Calculated properties

We ran LDA on Ge3N4 (germanium(IV) nitride) in I-43d, no. 220 (+2.4% [110] uniaxial strain) and found that its volume is 11.0 Å³ per atom.